brownmillerite Sr2In2O5 (Ima2), K substituting for Sr, 12.5% K by B1WC -> theoretical energy of the lowest unoccupied state relative to the highest occupied state 0.000 eV
Ca4Ir4Ga2SiGe (I4mm, tetragonal) by GGA-PBEsol -> longitudinal sound velocity vl (polycrystalline) 4.187 km/s, polycrystalline transverse sound velocity 2.467 km/s, Debye temperature (elastic) 299.5 K
D022-TiNi3(100) surface, 3.5 Å film by r2SCAN meta-GGA -> average DOS within approximately ±0.2 eV of the Fermi level 1.087 states/eV per atom
ordered GaSe0.75S0.25 (Pmn21, orthorhombic), neutral vacant Ga site (site 4 of 4), 32-atom cell by DFT-LDA (remark: doubtful) -> theoretical width of the largest electronic gap close to EF 0.593 eV
BaMgAgGe2 (I-4m2, tetragonal), In at the Ge position, 1 in 18 by r2SCAN meta-GGA -> average DOS within approximately ±0.4 eV of the Fermi level 0.269 states/eV per atom
HfTaS2Se2 (P2/m) by rev-vdW-DF2 -> formation energy per atom -1.24 eV atom⁻¹
NbIr(101) surface (P4/mmm, tetragonal), 9.1 Å film by HISS (remark: doubtful: it includes the strain energy of another functional's geometry) -> E_surf 2.76 J/m^2
Mg2HfTi3O10 (Cm, monoclinic) by GGA-PBEsol -> Hill shear modulus 70.02 GPa, VRH-averaged elastic modulus E 184.1 GPa, νH 0.315